compound	space group	case	theory	remark	result	experiment
Ge5Si9	R3m	(0001) plane strained biaxially by -1.5%	PBEsol	-	energy relative to the unstrained cell 6.398 meV/atom; mean in-plane stress, positive in tension -3.250 GPa	-
MnMg2S3	I-4m2	-	PBEsol	-	calculated band gap 1.87 eV	-
LiMgPdSn-type MnFeCoGe	-	-	r2SCAN	-	density of states within about 0.2 eV of the Fermi level 0.524 states/eV per atom; mean Fermi velocity 1.835 10⁵ m/s; spin polarisation near the Fermi level 82.75 %; largest spin moment on one atom 3.018 μB	-
beta-Ge3N4	-	-	TPSS	doubtful: it includes the strain energy of another functional's geometry	formation energy 0.02 eV/atom	Ge3N4 (phase not stated): formation enthalpy -68.2 kJ/mol (298 K)
TiCo	Pm-3m	at 12 GPa	PBEsol	doubtful	density of states within about 0.2 eV of the Fermi level 1.160 states/eV per atom; largest spin moment on one atom 0.521 μB; Drude plasma energy (mean over directions) 5.964 eV	-
CdZn2Se3	P3m1	-	PBE	-	elastic constant C13 31.99 GPa; elastic constant C33 96.97 GPa; elastic constant C44 18.51 GPa; Poisson's ratio (Hill average) 0.316; longitudinal speed of sound in a polycrystal 3.916 km/s; transverse speed of sound in a polycrystal 2.030 km/s	-
HfZr2O6	Immm	at 1.5 GPa	PBEsol	-	longest distance from Zr to its first shell of neighbours 2.192 Å; change in volume -0.561 %	-
MoSiC2	P63mc	(0001) plane strained biaxially by -1%	PBE	without LO-TO splitting	highest zone-center phonon frequency 786 cm-1	-
pyrite-type PtP2	Pa-3	-	PET-MAD-S 1.6 (machine-learned potential)	-	lowest optical phonon at the zone centre (negative if imaginary) 118.7 cm⁻¹	-
KYHf2O6	Amm2	at a pressure of 15 GPa	PBEsol	-	volume 12.5 Å³/atom	-
ZrSi2O6	C222	(001) plane strained biaxially by +1.5%	PBE	-	volume 17.6 Å³/atom	-
CuSn	Pm-3m	-	WC	-	density of states within about 0.2 eV of the Fermi level 0.403 states/eV per atom; mean Fermi velocity 12.08 10⁵ m/s	-
Y2InGaO6	R3	-	PET-OMAD-S (machine-learned potential)	-	volume 12.7 Å³/atom	-
VHfTa2Ge2	Amm2	at a pressure of 6 GPa	PBEsol	-	calculated band gap 0.00 eV	-
Nb2AsP	Imm2	-0.8% biaxial strain in the (001) plane	TPSS	-	density of states within about 0.2 eV of the Fermi level 0.169 states/eV per atom	-
TaWMo2Se8	Pmm2	(010) plane strained biaxially by +0.75%	r2SCAN+D3(BJ)	-	lattice constant a 3.367 Å; lattice constant b 12.89 Å; lattice constant c 5.833 Å; density 7.798 g/cm³; mean distance to the nearest neighbour 2.542 Å; shortest distance from W to its first shell of neighbours 2.537 Å	-
PbSi5N8	R-3m	-	PBEsol	doubtful	static dielectric constant 16.3	-
Bi2FeAlO6	R3	-	LDA	-	largest spin moment on one atom 4.087 μB	-
ordered Sb2S1.5Se1.5	P21/m	(001) plane strained biaxially by -0.5%	r2SCAN+D3(BJ)	-	mean electron effective mass 0.34 m_e	-
ordered Si0.5Ge0.25Sn0.25	Pm	(010) plane strained biaxially by +3%	PBE	-	lattice constant a 7.346 Å; lattice constant b 4.060 Å; lattice constant c 7.381 Å; density 3.955 g/cm³; mean distance to the nearest neighbour 2.489 Å; shortest distance from Si to its first shell of neighbours 2.416 Å	-
ZrSnSe4	Cmmm	at a pressure of 1.5 GPa	rev-vdW-DF2	-	calculated band gap 0.00 eV	-
ordered CdS0.5Se0.5	P3m1	-	GW (G₀W₀@PBE)	-	calculated band gap 1.36 eV	-
CuAlO2	P63/mmc	in the CuGaO2 lattice	GLLB-SC	-	calculated band gap 3.11 eV	-
ordered Ge0.5Sn0.5O2	Cmmm	-	HSEsol	-	calculated smallest direct gap 2.422 eV	-
Mg2Cd2SeTe3	Fmm2	-	PBE	-	volume 33.8 Å³/atom	-
InGaAlAs3	Cm	-	PBE	-	calculated smallest direct gap 0.622 eV	-
Ba3In2O3Se3	Imm2	-	PBE+D3	-	formation energy -1.74 eV/atom	-
CsGeI2Br	Pmmm	(001) plane strained biaxially by +2%, remaining dimensions unchanged	PBE	-	mean electron effective mass 0.22 m_e	-
LiZr2S4	C2/m	(100) plane strained biaxially by -3.6%, remaining dimensions unchanged	PET-OMat-S (machine-learned potential)	-	energy relative to the unstrained cell 28.62 meV/atom; mean in-plane stress, positive in tension -6.608 GPa	-
Ru2NiAl3	Pmmm	-	rev-vdW-DF2	doubtful: it includes the strain energy of another functional's geometry	formation energy -0.71 eV/atom	-
MgGe2ZrO5	P3m1	(0001) plane strained biaxially by +1.5%	optB88-vdW	-	mean electron effective mass 0.84 m_e	-
Rb2Ag4Co2O5	P21/c	-	r2SCAN	-	calculated gap between filled and empty bands at the mesh's k-points, which can be wider than the band gap (0 if under 0.1 eV) 0.68 eV	-